Computed values

MgCd4Se5 in R3m (+2.4% biaxial strain in the (0001) plane, other dimensions held) was studied in r2SCAN meta-GGA (remark: without LO-TO splitting), where its highest phonon wavenumber at q = 0 (without LO–TO splitting) equals 286 cm^-1.
SrVP2O8 in C2/m was studied in GGA-PBEsol, where its lowest q = 0 optical phonon frequency ν_opt (minus sign if imaginary) equals 27.92 cm^-1.
Y6O in P-31m was studied in GGA-PBEsol, where its elastic constant C33 equals 99.84 GPa, its elastic constant C44 equals 29.76 GPa, its Voigt-Reuss-Hill Poisson ratio ν_VRH equals 0.257, its polycrystalline longitudinal sound velocity equals 4.395 km/s, its S-wave velocity of the polycrystalline material equals 2.513 km/s and its elastic Debye temperature θ_D equals 279.2 K.
Within r2SCAN meta-GGA, BaNbB4 in Cmmm is found to have a volume per atom of 11.9 Å³/atom.
BaLaCuO4 in I4mm was studied in RPA@r2SCAN, where its formation energy per atom equals -2.36 eV per atom.
Within GAM, Zn3Cd in R-3m (remark: doubtful: it relaxed to a cell whose proportions differ from the given one's by over 8%) is found to have a density of electronic states g(E) within roughly 0.2 eV on either side of the Fermi level of 0.329 states/eV per atom and a mean Fermi velocity ⟨v_F⟩ of 12.01 10⁵ m/s.
Lu2O2Se in P-3m1 was studied in r2SCAN meta-GGA (remark: without LO-TO splitting), where its highest phonon wavenumber at q = 0 (without LO–TO splitting) equals 487 cm^-1.
Pt3Ag5 in R-3m was studied in OFR2, where its formation energy per atom equals -0.04 eV per atom.
CuAlSnSe4 in I-4 (+2% biaxial strain in the (001) plane) was studied in PET-OMAD-S (machine-learned potential), where its lowest q = 0 optical phonon frequency ν_opt (minus sign if imaginary) equals 65.63 cm^-1.
PdNiSn in P4/nmm was studied in GGA-PBEsol, where its formation energy per atom equals -0.35 eV per atom.
Within HSE06 hybrid DFT, MoNi2Si2 in P4/mbm is found to have a computed band gap E_g of 0.00 eV.
Within rVV10, CoFBr in P2_1/m (fixed CoFCl cell) is found to have a magnetization M of 1.00 μB per atom.
Within r2SCAN0, wolframite InNbO4 is found to have a computed band gap E_g of 5.92 eV.
Within MS-B86bl, Ta3AlB8 in P6/mmm is found to have a volume per atom of 9.1 Å³/atom.
CaMgVI6 in P312 (+1% (0001) biaxial strain) was studied in DFT-LDA, where its magnetization M equals 0.33 μB per atom.
AgGaSi5 in P4/mmm was studied in DFT-LDA, where its density of electronic states g(E) within roughly 0.2 eV on either side of the Fermi level equals 0.369 states/eV per atom.
TaCu3 in Fm-3m was studied in PET-MAD-S 1.6 (machine-learned potential), where its shear modulus (VRH average) equals 41.81 GPa, its Hill-averaged Young's modulus equals 116.6 GPa, its elastic constant C11 equals 280.0 GPa, its elastic constant C12 equals 94.68 GPa, its elastic constant C13 equals 176.8 GPa and its elastic constant C33 equals 197.8 GPa.
W3V2C5 in P-6m2 was studied in HSE06 hybrid DFT, where its formation energy per atom equals -0.18 eV per atom.
Pb3Sn2SeTe4 in I4mm (-1.2% uniaxial strain along [100]) was studied in DFT-LDA, where its volume per atom equals 30.4 Å³/atom.
CdPb2S3 in Immm (+0.8% (001) biaxial strain) was studied in SevenNet-l3i5 (machine-learned potential), where its strain energy equals 0.951 meV per atom and its average in-plane stress (σ_xx + σ_yy)/2 (tensile > 0) equals 0.760 GPa.
SnGe5N8 in Pm was studied in r2SCAN meta-GGA, where its Ge–neighbour distance averaged over the 4 closest atoms equals 1.850 Å.
Within r2SCAN+rVV10, GaBNP in Pmc2_1 is found to have a computed band gap E_g of 0.75 eV.
Within r2SCAN meta-GGA, La6MnZnN2 in I4/mmm (remark: doubtful) is found to have a formation energy per atom of -0.65 eV per atom.
Within DFT-LDA, BiSbIn2O6 in Pmn2_1 is found to have a reciprocal of the direction-averaged inverse hole effective mass of 2.545 mₑ and a mixing enthalpy with respect to Pnma BiInO3 and Pnma SbInO3 of 5.247 meV per atom.
CaAu4ZnIn in I-4m2 was studied in HISS, where its volume per atom equals 19.5 Å³/atom.
Al2Ga2AsSb3 in Pmm2 was studied in DFT-LDA (remark: doubtful: the gap is so narrow that the bands may be inverted), where its reciprocal of the direction-averaged inverse hole effective mass equals 0.111 mₑ.
K4IClBr2 in I-4 was studied in r2SCAN meta-GGA, where its elastic constant C11 equals 11.25 GPa, its elastic constant C12 equals 10.07 GPa, its elastic constant C13 equals 9.66 GPa, its elastic constant C33 equals 8.12 GPa and its elastic constant C44 equals 1.79 GPa.
Within r2SCAN+SOC, Zn4SSeTe2 in P3m1 is found to have a computed band gap E_g of 0.64 eV.
SrGaB2O6 in R-3 was studied in HSE06 hybrid DFT, where its lowest q = 0 optical phonon frequency ν_opt (minus sign if imaginary) equals 80.57 cm^-1.
Zr2GaSb3 in P-4m2 was studied in r2SCAN meta-GGA, where its lowest q = 0 optical phonon frequency ν_opt (minus sign if imaginary) equals 83.56 cm^-1.
Within G0W0+BSE, TlSbF6 in R-3m is found to have an E_b^exc of the direct-exciton ground state of 2.083 eV, an excitation energy of the lowest-lying bright excitonic state of 6.451 eV and a n_BSE(589 nm) of 1.563.
Within r2SCAN+D3(BJ)+SOC, Cd2STe in Pmn21 (at 1 GPa) is found to have a computed band gap E_g of 0.83 eV.